Computed values

| Crystal | Symmetry | System | Theory | Remark | Result |
|---|---|---|---|---|---|
| CuFe₂InSe₄ (112) surface | I-42m, tetragonal | outermost layer CuFe₂In, subsurface Se, from the bulk band edges | r2SCAN meta-GGA | - | E_vac − E_CBM 4.02 eV |
| Sc₂TeS₂ | Immm, orthorhombic | point defect F_Te, at the defect's most favorable μ limit | r2SCAN+rVV10 with HSE06 band edges | further charges may be stable | charge-state +1 formation energy (EF at the VB maximum) 0.39 eV; charge-state 0 formation energy (EF at the VB maximum) 1.90 eV |
| MoS2 | - | Cu migration by the interstitial mechanism, bulk 2H, charge +1 | RPA+ on r2SCAN's orbitals | this method missed its lab check | diffusion barrier in the (0 0 1) plane 0.36 eV |
| MgZn₃Te₄ (001) surface | I-42m, tetragonal | outermost layer half a layer of Zn, subsurface 2 Te, from the bulk band edges | HSE06 hybrid DFT | - | valence band maximum below the vacuum level 5.67 eV |
| AgMg₂InSe₄ | Cm, monoclinic | point defect V_Se, Wyckoff position 2a (0.41, 0, 0.78) | DD-RSH-CAM | further charges may be stable | (0/2+) charge transition level above the VBM 0.62 eV; (0/2+) charge transition level below the CBM 1.17 eV |
| ZrSeS | Pmn2₁, orthorhombic | - | r2SCAN+rVV10 | - | E_exfol 16.9 meV/Å²; layer exfoliation energy (ΔE_exf) 68 meV/atom; ionisation energy of the monolayer 6.27 eV; electron affinity (EA) of a single layer 5.21 eV |
| AgCuAl₂Te₄ | I-42m, tetragonal | point defect V_Al | r2SCAN+rVV10 with HSE06 band edges | further charges may be stable | (3-/2-) charge transition level above the VBM 1.18 eV; (3-/2-) charge transition level below the CBM 0.32 eV |
| YbOs2Si2 | I4/mmm | (101) surface, ending in half a plane of Yb over Os | r2SCAN meta-GGA | - | local magnetic moment of the topmost Yb atoms 0.05 μ_B |
| AgCuHgSiSe₄ | I-4, tetragonal | point defect N_Se, at the defect's most favorable μ limit | r2SCAN with HSE06 band edges | - | midgap formation energy 3.26 eV |
| BaPd₂S₄ (201) surface | P2₁/m, monoclinic | outermost layer S (out of 3 S), subsurface S, 2 S (out of 3 S) and BaPd | r2SCAN meta-GGA | - | outward displacement of the outermost S atoms relative to the slab centre -0.43 Å |
| β-Ga₂O₃ | - | point defect Bi_Ga, lattice site 4i, frac. coords [0.34, 0, 0.19] | r2SCAN with HSE06 band edges | further charges may be stable | zero-phonon line (ZPL) for hole capture at q = 0 2.11 eV; relaxation energy E_rel (hole capture, initial charge 0) 0.87 eV; mean phonon energy ħω for hole capture at q = 0 65 meV; lower limit on the Huang–Rhys factor for hole capture by a center of charge 0 13.4; crossing-point barrier for nonradiative multiphonon hole capture by the center in charge state 0 0.44 eV; emission peak energy for radiative hole capture in charge state 0 1.24 eV |
| Te (10-11) surface | R-3, rhombohedral | outermost layer Te, subsurface Te, Te, Te and Te | r2SCAN+rVV10 | - | mean in-plane tensile surface stress 0.0 N/m |